Compound & Symmetry & System & Theory & Remark & Result & observed \\
\hline
nickel zinc germanide (Ni2Zn2Ge) & No. 164 & (10-10) slab, 10.2 Å film & HSE06 & - & WF 4.25 eV & - \\
La5Si3O & No. 193 & O-site N, 1 in 4 & SevenNet-l3i5 (machine-learned potential) & - & substitution energy 3.11 eV & - \\
niobium cobalt carbide (Nb3CoC4) & No. 221 & - & r2SCAN & - & magnetic moment 0.15 μB per atom & - \\
strontium gold silicide (SrAu6Si) & No. 166 & (10-10) slab, 7.7 Å film & vdW-DF2 & - & density of states within about 0.2 eV of the Fermi energy 0.292 states/eV per atom & - \\
Co-Cu-Sn compound Co2CuSn4 & No. 166 & - & HSE06 & - & density of states within about 0.2 eV of the Fermi energy 0.383 states/eV per atom & - \\
Ta-Mo compound Ta5Mo & No. 65 & - & r2SCAN & - & mass density 15.71 g/cm^3; nearest-neighbor distance averaged over all atoms 2.801 angstrom; unit-cell parameter a 3.264 angstrom; cell length b 13.92 angstrom; cell parameter along the c axis 4.656 angstrom; mean nearest-neighbour (NN) distance of tantalum for a coordination number of 8 2.846 angstrom & - \\
Y-V-Ir compound Y2VIr3 & No. 166 & neutral antisite Y on the Ir sublattice, 24-atom cell, from the pure elements & r2SCAN & - & defect formation energy 3.62 eV & - \\
VPO5 & - & neutral V vacancy in a sheet, 28-atom cell & r2SCAN & - & net spin magnetization integrated over the cell 1 μB; largest single-site spin moment (m_max) 0.333 μB & - \\
YScO3 & Pmn21 & - & HSE06 & - & elastic Debye temperature θD 483.2 K & - \\
Co2Pt2Cu3 & C2/m & - & PET-OMat-S (machine-learned potential) & - & V/N 12.9 Å³ per atom & - \\
ZrSeTe & P21/m & sheet, 2 layers & r2SCAN-L & - & E_vac − E_CBM 5.00 eV & - \\
In4AlSb5 & I-4 & Cd substituting for Al, 1 in 4 & BEEF-vdW & - & computed HOMO-LUMO gap 0.000 eV & - \\
strontium silicide (SrSi2) & No. 164 & - & PET-MAD-S 1.6 (machine-learned potential) & - & B0 52 GPa & SrSi2 (SrSi2 type, P4332): bulk modulus 50.3 GPa \\
zirconium sulfide (Zr2S3) & No. 163 & - & r2SCAN & - & unit-cell parameter a 6.271 angstrom; cell parameter along the c axis 12.39 angstrom & - \\
scandium gallium aluminum phosphide (ScGaAlP3) & No. 21 & - & r2SCAN & - & E_f -0.73 eV per atom & - \\
lanthanum gold aluminum silicide (La3AuAl3Si2) & No. 189 & (10-10) slab, 12.5 Å film & r2SCAN+SOC & doubtful: it includes the strain energy of another functional's geometry & surface formation energy 0.89 J/m² & - \\
Al3PAsSb & No. 20 & (100) slab, 8.7 Å film & r2SCAN & - & surface formation energy 1.23 J/m² & - \\
La-Ag-In compound LaAg3In2 & No. 194 & (10-10) slab, 4.1 Å film & vdW-DF3-opt1 & doubtful: it includes the strain energy of another functional's geometry & surface formation energy 1.00 J/m² & - \\
RbTlS & P3m1 & N substituting for S, 1 in 9 & PBEsol & - & net spin magnetization integrated over the cell 1 μB; largest single-site spin moment (m_max) 0.627 μB & - \\
Rh-In compound RhIn5 & No. 51 & In-site Ag (site 1 of 4), 1 in 20 & PBEsol & - & density of states within about 0.4 eV of the Fermi energy 0.372 states/eV per atom & - \\
Y4InS2 & P21/m & Ga substituting for In, 1 in 4 & HSE06 & - & density of states within about 0.4 eV of the Fermi energy 0.495 states/eV per atom & - \\
barium titanium selenide (Ba2TiSe4) & - & (100) slab, about 7 Å thick (on the ordered crystal's own axes) & PBEsol+DMFT & - & largest lasting magnetic moment of any d shell in the paramagnetic regime 0.057 μB; maximum equal-time d-shell moment 1.501 μB & - \\
La4Pt3Au & Pmm2 & neutral Au-on-La antisite (next to 7 Pt), 32-atom cell & PBEsol & - & density of states within about 0.4 eV of the Fermi energy 0.701 states/eV per atom & - \\
titanium vanadium molybdenum oxide (TiV2MoO10) & No. 75 & neutral O vacancy (next to 1 Mo), 28-atom cell & r2SCAN & - & mean outward relaxation of the nearest neighbours around the defect 0.419 angstrom; max. displacement of host atoms 0.419 angstrom & - \\